First-principles data

formula	symmetry	case	method	result
V2PdAgS4	P-3m1	-	DFT (PBEsol)	D(E) averaged from about 0.2 eV below to about 0.2 eV above E_F 0.374 states/eV per atom; Voigt–Reuss–Hill shear modulus 49.99 GPa; Young's modulus (Voigt–Reuss–Hill average) 131.2 GPa; C11 177.6 GPa; C12 50.28 GPa; C13 67.00 GPa
NS2O	P-1	at 8 GPa	DD-r2SCANH	calculated energy band gap 2.65 eV
Ga3AlSbAs3	Pmm2	-	DFT (PBEsol)	wavenumber of the lowest-lying optical phonon at the Brillouin zone centre (negative if imaginary) 60.47 cm-1; mean κ_lat (T = 300 K) 22.02 W m⁻¹ K⁻¹; average κ_L at 300 K (isotopically pure) 22.38 W m⁻¹ K⁻¹
Pb2Sn2SSe3	Pmm2	-	DFT (r2SCAN)	mean atomic volume 28.0 Å³/atom